{"compound": "Tl3Al3P3SbAs2", "space_group": "P31m, #157", "system": "neutral missing Tl atom (v_{Tl}) (next to 3 P and 1 Sb), 36-atom cell, chemical potentials of the pure elements", "method": "SevenNet-0 (machine-learned potential)", "formation energy E_f [eV]": 1.8}